Relaxed structures from a DFT study of the reaction SiH4* + Cl* → SiH3* + HCl* on Si-terminated CoSi2(111) precovered with 9.9 Cl per nm²

They can include metastable forms and reference structures, such as a clean host or a free molecule. Learned potentials proposed many of the starting structures, and made any amorphous part.

A slab (Cl11Co36Si72), relaxed in rev-vdW-DF2 with the first 54 atoms held:
119
Lattice="11.3475 0 0 -5.6737 9.8272 0 0 0 27.5" pbc="T T F"
Si 0 2.184 6
Si 3.783 2.184 6
Si 7.565 2.184 6
Si -1.891 5.46 6
Si 1.891 5.46 6
Si 5.674 5.46 6
Si -3.782 8.735 6
Si 0 8.735 6
Si 3.783 8.735 6
Co 1.891 1.092 6.772
Co 5.674 1.092 6.772
Co 9.456 1.092 6.772
Co 0 4.368 6.772
Co 3.783 4.368 6.772
Co 7.565 4.368 6.772
Co -1.891 7.643 6.772
Co 1.891 7.643 6.772
Co 5.674 7.643 6.772
Si 0 0 7.544
Si 3.783 0 7.544
Si 7.565 0 7.544
Si -1.891 3.276 7.544
Si 1.891 3.276 7.544
Si 5.674 3.276 7.544
Si -3.783 6.552 7.544
Si 0 6.552 7.544
Si 3.783 6.552 7.544
Si 1.891 1.092 9.088
Si 5.674 1.092 9.088
Si 9.456 1.092 9.088
Si 0 4.368 9.088
Si 3.783 4.368 9.088
Si 7.565 4.368 9.088
Si -1.891 7.643 9.088
Si 1.891 7.643 9.088
Si 5.674 7.643 9.088
Co 0 0 9.861
Co 3.783 0 9.861
Co 7.565 0 9.861
Co -1.891 3.276 9.861
Co 1.891 3.276 9.861
Co 5.674 3.276 9.861
Co -3.783 6.552 9.861
Co 0 6.552 9.861
Co 3.783 6.552 9.861
Si 0 2.184 10.633
Si 3.783 2.184 10.633
Si 7.565 2.184 10.633
Si -1.891 5.46 10.633
Si 1.891 5.46 10.633
Si 5.674 5.46 10.633
Si -3.782 8.735 10.633
Si 0 8.735 10.633
Si 3.783 8.735 10.633
Si 3.816 0.03 12.178
Si 11.339 0.008 12.17
Si 5.714 3.245 12.173
Si -1.873 3.262 12.179
Si 1.889 3.283 12.182
Si 3.793 6.481 12.198
Si 7.536 6.501 12.162
Si 0.039 6.551 12.179
Si 1.917 9.808 12.187
Co -1.885 5.446 12.89
Co -3.8 8.729 12.879
Co 3.814 8.669 12.919
Co -0.009 2.187 12.987
Co 3.796 2.214 12.962
Co 7.606 2.175 12.962
Co 1.87 5.433 13.029
Co 5.676 5.374 13
Co 0.019 8.754 13.011
Si -1.918 7.635 13.491
Si 1.898 1.087 13.594
Si 9.467 1.018 13.707
Si 5.69 1.154 13.741
Si 5.729 7.588 13.711
Si -0.038 4.346 13.766
Si 3.756 4.384 13.832
Si 7.615 4.356 13.784
Si 1.921 7.628 13.757
Si -1.843 5.646 15.132
Si 3.955 8.504 15.213
Si -3.756 8.777 15.187
Si -0.119 2.141 15.307
Si 7.656 2.221 15.272
Si 3.822 2.263 15.258
Si 5.689 5.436 15.293
Si 1.832 5.459 15.326
Si 0.264 8.955 15.3
Co -1.694 7.851 15.68
Co 1.885 1.167 15.83
Co 9.342 0.813 16.006
Co 5.888 7.577 16.014
Co 5.724 1.282 16.055
Co -0.258 4.34 16.117
Co 7.867 4.47 16.122
Co 2.03 7.738 16.119
Co 3.635 4.39 16.249
Si 3.768 0.097 16.456
Si 0.045 6.761 16.552
Si 5.757 3.418 16.725
Si -3.422 6.803 16.724
Si -5.613 9.823 16.719
Si 1.678 3.236 16.769
Si 9.471 2.861 16.954
Si 3.151 6.377 17.491
Si 2.47 9.46 17.592
Cl 5.139 6.963 18.086
Cl 6.287 0.671 18.236
Cl -0.38 5.502 18.207
Cl 4.271 3.479 18.323
Cl 7.128 4.234 18.27
Cl 0.554 0.014 18.742
Cl 1.433 2.974 18.82
Cl -3.08 7.18 18.767
Cl 9.607 2.667 19.027
Cl 2.514 6.016 19.447
Cl 3.095 9.233 19.563
